DFT results

Formula & Symmetry & Case & Theory & Remark & Result \\
\hline
2H-AlN & - & $\mathrm{Tc_{Al}}$ center, charge +1, spin 1/2, about Cs symmetry, nucleus: N with 1 Tc at 1.90 Å and 3 Al at 1.92 to 1.95 Å, 1.9 Å from the atom with the most spin & r2SCAN on HSE06 geometries & - & quadrupole coupling eQVzz/h of ¹⁴N 0.75 MHz; net spin on the atom (in its Voronoi cell) 0.081 electrons \\
zircon-type ZrSiO$_{4}$ & - & $\mathrm{V_{O}}$ center, total magnetization (μB): 1 for q = -1, 0 for q = -2, metastable minimum for q = -1 & r2SCAN & the spin is unsure; a lower electronic state was found & mass-weighted displacement ΔQ between the charge states (-1/-2) 2.54 amu^½ Å; largest displacement of an atom between the charge states (-1/-2) 0.24 Å \\
initially bare 4H-SiC(11-20), after adsorbing 3.7 O per nm² & - & removal of one surface atom as CO2(g), 1.07 nm² cell & HSE06//r2SCAN+rVV10 & not checked against measurements; a lower structure may exist; a rebuilt layer, which a real surface needn't reach; an upper bound & removal energy (at the easiest site found, with any ligands taken from the surface) 7.82 eV \\
TiN/o-Hf$_{0.5}$Zr$_{0.5}$O$_{2}$/TiN stack in short circuit ((001)-oriented Pca2_1 film, Ti-terminated (111) electrodes) & - & 8 cation planes thick, ordered alloy, rock-salt TiN strained to fit the film, abrupt single-domain model, polarization counted from cubic fluorite, with Nb in place of all the outermost cations and 1/2 O added for each outermost cation at its top interface, polarized toward the top interface, at the interface that the polarization points away from & r2SCAN+rVV10 & not checked against measurements & areal density of contacts from the film's Hf to the electrode's Ti 13.9 per nm²; shortest length of contacts from the film's Hf to the electrode's Ti 2.94 Å; mean length of contacts from the film's Hf to the electrode's Ti 3.47 Å \\
the reaction Al(CH3)ClI* → Al(CH3)I* + Cl* on Al-terminated D023-ZrAl3(110) & - & - & rev-vdW-DF2 & this method puts whole depositions too far uphill & reaction energy (each species adsorbed separately) -0.04 eV \\
clean MgO(100) surface & - & Al atom (in C2H6Al; bonded to 2 C, and to 2 O and 2 Mg of the surface) of the adsorbed product of the step AlMe3 → AlMe2* + Me*, θ = 0.71 nm⁻² & r2SCAN ΔSCF on r2SCAN+rVV10 geometries & not checked against measurements; the product may have lower forms & core-level Al 2p3/2 binding-energy shift (relative to Al bonded to 3 C in gaseous AlMe3) -1.94 eV; initial-state part of the Al 2p3/2 shift (relative to Al bonded to 3 C in gaseous AlMe3) -0.70 eV; final-state (screening) part of the Al 2p3/2 shift (relative to Al bonded to 3 C in gaseous AlMe3) -1.24 eV \\
substitutional F at the O site in low-density amorphous InGaZnO$_{4}$ (ρ = 4.75 g/cm³) & - & mean of the values at the individual sites & r2SCAN + transition-state theory & a learned potential made the glass; not checked against measurements; a lower hop is often missed; one hop doesn't show how mobile it is & log10 of the lowest-barrier hop's rate per second (charge +1, F moves to another place, at 100 °C) -8.4; log10 of the lowest-barrier hop's rate per second (charge +1, F moves to another place, at 250 °C) -2.1; log10 of the lowest-barrier hop's rate per second (charge +1, F moves to another place, at 400 °C) 1.3 \\
H$_{2}$SO$_{4}$-mediated Mo–O bond scission in the MoO$_{3}$ model cluster MoO$_{2}$(OH)-OMoO$_{2}$OH in water & - & explicit solvation by 3 extra waters, 1 molar etchant in preassociated form, bond from metal to entering group formed first & LC-ωPBE-D3(BJ)/SMD//B3LYP-D4 & this method missed its lab check; includes the metal's uptake of water; the metal may hold too few waters; forms with a further bridge, which can be much lower, were left out & Gibbs energy of the reactant complex relative to the separated reactants (25 °C) -4.2 kJ/mol; Gibbs energy of the first transition state relative to the separated reactants (Mo-O forms, 25 °C) 13.2 kJ/mol; Gibbs energy of the first intermediate relative to the separated reactants (with the bond whole and a new group other than water on the metal, 25 °C) -8.6 kJ/mol; Gibbs energy of the second transition state relative to the separated reactants (H transfer, 25 °C) 16.8 kJ/mol; Gibbs energy of the second intermediate relative to the separated reactants (with the bond whole and a new group other than water on the metal, 25 °C) 10.3 kJ/mol; Gibbs energy of the third transition state relative to the separated reactants (Mo-O breaks, 25 °C) 32.8 kJ/mol \\
H$_{2}$ adsorbed on the Rh(211) surface precovered with 5.6 × 10^14 Cl atoms/cm² & - & supercell area of 1.07 nm² & RPBE//rev-vdW-DF2 & the same calculation in rev-vdW-DF2 missed its lab check on clean surfaces & adsorption energy (negative if bound) -0.01 eV \\
uncoated rutile-phase SnO$_{2}$(110) & - & ordered monolayer of the thiol C11H24OS (R-SH → RS* + H*, R = 11-hydroxyundecyl, H* on a surface anion), Γ = 4.66 molecules nm⁻², 2/cell & r2SCAN+rVV10 on rev-vdW-DF2 geometries & this kind of calculation missed its lab check; sensitive to the slab's thickness; such changes were mostly too negative; may be far off, as the layer closes the slab's gap & change in work function on coating (the step in the vacuum level, with no band bending) -1.52 eV \\
fluorite CaF$_{2}$ & - & $\mathrm{Co_{Ca}}$ center & HSE06 & this charge state isn't settled & distance from the Co atom to its nearest neighbour, F (charge -3) 2.51 Å; displacement of the Co atom from the lattice site (charge -3) 1.03 Å \\
hexagonal La$_{2}$O$_{3}$ & P$\bar{3}$m1 & $\mathrm{Co_{La}}$ center, total magnetization (μB): 6 for q = +2, 5 for q = +1 & HSE06 + one-dimensional multiphonon theory & the same atoms are lower as another defect; the spin is unsure; the host also self-traps holes; from an extrapolated curve; such values missed their lab check badly, and real capture can be far faster & direct multiphonon capture cross-section at 300 K (hole capture at charge +1) 2e-17 cm²; direct multiphonon capture cross-section at 150 K (hole capture at charge +1) 4.2e-18 cm²; direct multiphonon capture cross-section at 450 K (hole capture at charge +1) 4.1e-17 cm²; direct multiphonon capture coefficient at 300 K (hole capture at charge +1) 1.6e-10 cm³/s; activation energy of the capture cross-section near 300 K (hole capture at charge +1) 0.05 eV \\
reaction chd* → cyclo[CH2CHCHCHCHCH]* + H* on Mo(110) precovered with 1.1 PhMe per nm² & - & 1.75 nm² cell, chd: 1,3-cyclohexadiene & rev-vdW-DF2 & this method missed its lab check on clean surfaces' barriers; any barrier to entering the layer is left out & energy of the transition state relative to the gas-phase reactant -2.27 eV \\
hydrogenated amorphous carbon (a-C:H) with 36% H (modelled as C96H54) & - & reaction C=C + NH3 → C(NH2)-CH of one molecule with one C=C bond, at the bond with the lowest transition state found & r2SCAN+rVV10 & barely checked against measurements; the glass is a bond-switching model; probably about 0.2 eV too low, to judge by coupled cluster on molecules & activation barrier (from the molecule's lowest state beside the bond) 2.09 eV \\
Hf1 O4 Si1 & I4$_{1}$/amd & $\mathrm{Pd_{i}}$ center, minimum-energy geometry along the jump path & PBEsol & not checked against measurements & relaxation volume (charge 0) 10.0 Å³ \\
w-InN & - & $\mathrm{Si_{In}}$ center, charge state +1 & HSE06 (partly with r2SCAN force constants) + T-matrix & not checked against measurements; the defect's scattering is probably a little low; a charged defect's resonance can depend on the cell's size & lowest resonant phonon-scattering frequency (sharp or broad, from the scattering phase shifts) 4.9 THz \\